Computed values

[r2SCAN] Sr2MnScO6 [Fm-3m]: density = 5.07 g/cm³, energy above competing phases = 42 meV/atom, cohesive energy = 5.68 eV/atom, states at Fermi level = 0.57 per eV per atom
[r2SCAN] Mn6PtAu2 [I4/mmm]: density = 11.05 g/cm³, energy above competing phases = 13 meV/atom, cohesive energy = 3.95 eV/atom, states at Fermi level = 0.49 per eV per atom
[r2SCAN+U] MnNpF₆ [R3̄]: density = 4.86 g/cm³
[r2SCAN] Cs₃AuSn₄ [Pmmn]: density = 5.06 g/cm³, energy above competing phases = -44 meV/atom, cohesive energy = 2.74 eV/atom
[r2SCAN] RuRh4Ga5 [R-3m]: density = 10.61 g/cm³, energy above competing phases = 3 meV/atom, cohesive energy = 4.91 eV/atom, states at Fermi level = 0.20 per eV per atom
[r2SCAN] DyMgRhPb [F4̄3m]: density = 9.73 g/cm³, states at Fermi level = 0.52 per eV per atom
[r2SCAN] CsCuF₅ [Immm]: density = 4.27 g/cm³, cohesive energy = 3.18 eV/atom
[PBE] CaMgPH [P4/nmm]: density = 2.28 g/cm³, energy above competing phases = 63 meV/atom, cohesive energy = 3.05 eV/atom